Ba1 Ge1 Pt1 Sr1 [R3m, No. 160], (112̄0) surface, film thickness 6.6 Å
functional: HSE12s
work function: 2.81 eV

Cu3Sn [I4/mmm], (100) surface, 9.6 Å film
functional: DFT-HSE06
work function: 4.52 eV

SnAs, (110) film, about 12 Å thick, with Si for the outermost Sn
functional: DFT-r2SCAN
remark: doubtful
work function: 5.03 eV

marcasite-type NiSe2 [Pnnm], (100) surface, 7.3 Å film
functional: DFT-PBEsol
work function: 4.98 eV

Lu1 Zn2 [Imma, No. 74], (110) surface, film thickness 3.7 Å
functional: HISS
work function: 3.49 eV

Ca2Au2Zn [P4/mbm], (100) surface, 7.3 Å film
functional: DFT-HSE06
work function: 2.73 eV

Ir1 Mo1, (110) film, thickness ≈ 10 Å, indexed as {100} in the underlying cubic cell, Cu substituted for the outermost Ir
functional: DFT-r2SCAN
work function: 4.12 eV

Nb1 O4 Ru1 [P4̄2₁m, No. 113], (100) surface, film thickness 7.2 Å
functional: r2SCAN+D3(BJ)
work function: 6.26 eV

As1 Ni2 [Fm3̄m, No. 225], (111) surface, film thickness 12.5 Å
functional: DFT-PBEsol
work function: 4.78 eV

SrCa4Au2 [P21/m], (100) surface, 7.6 Å film
functional: AM05
work function: 2.06 eV

LaCrOSe2 [C2/m], (010) surface, 5.8 Å film
functional: DFT-PBEsol
work function: 3.67 eV

Ba2 Mg1 Sn6 [P3̄m1, No. 164], (101̄0) surface, film thickness 12.0 Å
functional: DFT-PBEsol
work function: 2.96 eV

Mn1 Ti2 V2 [I4/mmm, No. 139], (110) surface, film thickness 8.5 Å
functional: HISS
work function: 4.85 eV

La3 Sn2 Zn2 [Immm, No. 71], (010) surface, film thickness 9.0 Å
functional: DFT-HSE06
work function: 3.16 eV

Rh1 Sc4 Zr1 [C2/m, No. 12], (110) surface, film thickness 12.6 Å
functional: vdW-DF-cx
work function: 2.35 eV

Hf3 S9 Te1 Zr2, bismuth substitutional on sulfur (BiS) (site 3 of 9) in a sheet, 1 out of 18
functional: DFT-HSE06
remark: doubtful
work function: 5.47 eV